Calculated properties

compound; space group; method; total DOS at the Fermi energy [per eV per atom]
intermetallic Y3Cu2Ga; Cmcm, no. 63; DFT-r2SCAN; 0.725